DFT results

clean InP(110), reaction In(CH3)3(g) → In(CH3)2* + CH3* (dissociative adsorption; In(CH3)2 goes to the P atom and CH3 to the In atom) at two bonded surface atoms (bare In and bare P), 1.47 nm² cell by r2SCAN+rVV10 (remark: other bonds change too) → saddle-point distance R(In···P) of the bond formed in the reaction 2.63 angstrom, saddle-point distance R(C···In) of the bond formed in the reaction 2.59 angstrom, saddle-point distance R(In···C) of the bond broken in the reaction 2.36 angstrom